Computed values

Q: What does PBE+D3(BJ) give for AuScCl4 (space group C2/m, monoclinic)?
A: The mean atomic volume is 26 Å^3/atom.

Q: What does PBEsol+SOC give for MgZnTe2 (space group R3m)?
A: The theoretical direct band gap is 1.036 eV.

Q: What does LAK give for NiB (space group P63/mmc) (on the lattice of RhB)?
A: The density of states within about 0.2 eV of the Fermi energy is 0.588 states/eV per atom, the avg. Fermi velocity v_F is 4.247 10⁵ m/s and the maximum local spin moment is 0.000 μB.

Q: What does PBE+U give for Cu2CoO2F (space group P-3m1)?
A: The total magnetic moment per atom is 0.3 μB per atom.

Task: estimate the PBEsol result for K2SbNbO6 (space group P4/mmm, tetragonal) (-1.6% isotropic strain within the (001) plane).
Answer: a-axis length 3.923 angstrom, cell length c 7.984 angstrom, density 5.255 g/cc, mean nearest-neighbour (NN) spacing 2.130 angstrom, smallest first-neighbour distance of oxygen 1.961 angstrom and first-shell O bond distance (max.) 2.001 angstrom

Q: What does PBEsol give for ordered InP0.5As0.5 (space group P-4m2, tetragonal) ([110], [001] shear strain component = +3.6%)?
A: The energy relative to the unstrained structure is 4.131 meV/atom and the shearing stress is 1.388 GPa.

Q: What does PET-OMAD-S (machine-learned potential) give for InSbPAs (space group Pmm2) (-1.5% biaxial strain in the (010) plane)?
A: The energy relative to the unstrained structure is 3.971 meV/atom and the mean in-plane stress (negative in compression) is -2.098 GPa.

Q: What does PBEsol give for silicon carbide (space group P3m1, trigonal) (+1.2% isotropic strain within the (10-10) plane)?
A: The theoretical direct band gap is 2.724 eV.
As measured, unstrained SiC (3C, F-43m) has a smallest direct gap of 6.0 eV (298 K).

Task: estimate the PBE result for lutetium niobate (space group P-4m2, tetragonal).
Answer: a-axis length 3.574 angstrom, cell length c 5.414 angstrom, density 7.969 g/cc and mean nearest-neighbour (NN) spacing 2.076 angstrom

Task: estimate the LAK result for ordered Sn0.25Si0.75O2 (space group C2, monoclinic) (same cell size and shape as GeSi3O8) (remark: doubtful).
Answer: hole conductivity effective mass (directional harmonic mean) 3.760 m_0

Task: estimate the vdW-DF-cx result for an ultrathin sheet of PbFI.
Answer: theoretical bandgap energy 2.3 eV

Task: estimate the PBE+U result for calcite-type cadmium carbonate.
Answer: modulus of rigidity (Hill average) 34.28 GPa, Young's modulus (Voigt–Reuss–Hill average) 92.26 GPa, C11 184.2 GPa, C12 94.04 GPa and C13 77.75 GPa